First-principles data

Task: estimate the r²SCAN result for Al$_{9}$Sc$_{2}$Y [P4/mmm] (spin-orbit: if heavy).
Answer: resistivity at 300 K of a square wire 8 nm wide in r2SCAN, with any correction for spin-orbit coupling 27.2 μΩ cm